{"compound": "SiGe (112̄0)", "space_group": "P3̄m1", "system": "4.0 Å film, hydrogen-capped", "method": "PBEsol", "conduction band minimum below the vacuum level [eV]": 2.9}
{"compound": "In₂GaAlSb₄ (112̄0)", "space_group": "R3m", "system": "9.1 Å film", "method": "PBE", "ionisation energy [eV]": 4.6}
{"compound": "Sn₂SeTe (112̄0)", "space_group": "R3̄m", "system": "8.7 Å film", "method": "HSEsol", "conduction band minimum below the vacuum level [eV]": 3.9}
{"compound": "YAl₃O₆", "space_group": "R3", "system": "neutral vacancy on the Al sublattice (site 2 of 3), 40-atom cell", "method": "revTPSS", "net spin magnetic moment per cell [μB]": 3, "maximum atom-resolved spin moment [μB]": 0.327}
{"compound": "2H-SiC", "space_group": "P63mc", "system": "(10-10) surface, 10.7 Å film, hydrogen-capped", "method": "optB88-vdW", "ionisation energy [eV]": 5.1}
{"compound": "WMoTe₄", "space_group": "P2₁/m", "system": "neutral interstitial O, 24-atom cell, from the pure elements", "method": "PBEsol", "remark": "doubtful: it includes the strain energy of another functional's geometry", "defect formation energy [eV]": -0.6}
{"compound": "CoNiAl₂ (110)", "space_group": "P4/mmm", "system": "6.0 Å film", "method": "PBEsol", "mean nearest-neighbour distance [Å]": 2.426, "z_max − z_min of the slab's atomic positions [Å]": 4.207, "shortest interatomic distance [Å]": 2.383}
{"compound": "Li₂AgAlN₂ (100)", "space_group": "Pmn2₁", "system": "6.4 Å film", "method": "LDA", "remark": "doubtful: the cells may differ in a second way, such as a distortion that only some of them made, so their differences needn't come from the stated change", "conduction band minimum below the vacuum level [eV]": 1.8}
{"compound": "hafnium dioxide (100)", "space_group": "Pca2₁", "system": "10.5 Å film", "measured": "HfO2 (phase not stated): electron affinity 2.5 eV", "method": "PBEsol", "conduction band minimum below the vacuum level [eV]": 1.7}
{"compound": "SnGe₃Si₈", "space_group": "P1", "system": "neutral vacancy on the Si sublattice (site 5 of 8), 24-atom cell, from the pure elements", "method": "LDA", "remark": "doubtful: it includes the strain energy of another functional's geometry", "defect formation energy [eV]": 1.9}
{"compound": "Co2PBr", "space_group": "P-6m2", "method": "PBEsol", "remark": "doubtful", "N(E) within ~0.4 eV of EF [states/eV per atom]": 0.583}
{"compound": "LiB₄Ge", "space_group": "Pmmm", "system": "In at the Li position, 1 in 4", "method": "PBE+D3", "N(E) within ~0.4 eV of EF [states/eV per atom]": 0.247}
{"compound": "ScInAlN₃ (112̄0)", "space_group": "P3m1", "system": "6.3 Å film", "method": "PW91", "ionisation energy [eV]": 4.4}
{"compound": "TiMoS₂Se₂", "space_group": "P3m1", "system": "Cl at the S position (next to 3 Mo), 1 in 8", "method": "rVV10", "unit-cell parameter a [Å]": 3.368, "c [Å]": 12.49, "mean dopant–neighbour distance over the 3 closest atoms [Å]": 2.542, "change in average atomic volume [%]": -0.355}
{"compound": "Ga₁₀AlInP₁₀As₂", "space_group": "P1", "method": "SevenNet-l3i5+D3(BJ) (machine-learned potential)", "atomic volume [Å^3/atom]": 21}
{"compound": "barium carbonate (001)", "space_group": "Pnma", "system": "8.9 Å film", "method": "LDA", "ionisation energy [eV]": 4.4}